First-principles data

[MACE-MPA-0 (machine-learned potential)] ordered W0.5Mo0.5 (Cmme, no. 67): E_f = -0.01 eV/atom
[DFT (LDA)] ordered Ba0.5Sr0.5VO3 (P4/mmm, no. 123) (remark: doubtful: it includes the strain energy of another functional's geometry): E_f = -3.37 eV/atom
[DFT-r2SCAN] ordered RbTa0.5Nb0.5O3 (P4/mmm, no. 123): E_f = -2.74 eV/atom
[DFT-PBE] Ti2CSi (Pmm2, no. 25) (remark: doubtful: it includes the strain energy of another functional's geometry): E_f = -0.33 eV/atom
[rev-vdW-DF2] Pd2Si (P63/mmc): E_f = -0.49 eV/atom; vs measured: Pd2Si (P-62m): formation enthalpy -240 kJ/mol (298 K)
[DFT (LDA)] VTaO4 (I-4m2, no. 119), spins ferromagnetic (remark: doubtful: it includes the strain energy of another functional's geometry): E_f = -2.92 eV/atom
[SevenNet-l3i5 (machine-learned potential)] CuZn5O6 (P-4m2): E_f = -1.24 eV/atom
[rev-vdW-DF2] AgCu3Ru2S6 (C2/m, no. 12): E_f = -0.19 eV/atom
[DFT (LDA)] Mo6SnS8 (R-3): E_f = -0.91 eV/atom
[vdW-DF-cx] SrSnO3 (Imma) (remark: doubtful: it includes the strain energy of another functional's geometry): E_f = -2.40 eV/atom
[DFT-PBE] A-type Lu2O3 (P-3m1): E_f = -3.44 eV/atom; vs measured: Lu2O3 (C-type (bcc), Ia-3): formation enthalpy -1879 kJ/mol (298.15 K)
[DFT-r2SCAN] CuSbF2Br2 (Pmn2_1, no. 31) (remark: doubtful: it includes the strain energy of another functional's geometry): E_f = -1.26 eV/atom
[DFT-PBE] CdO, sheet: E_f = -0.73 eV/atom
[rVV10] RuNi2Si6 (P-3m1, no. 164): E_f = -0.22 eV/atom
[RPBE] Hf2ZrSnO8 (R3m) (remark: doubtful: it includes the strain energy of another functional's geometry): E_f = -2.72 eV/atom
[SevenNet-0 (machine-learned potential)] ordered Si0.5Ge0.5 (Cm, no. 8): E_f = -0.01 eV/atom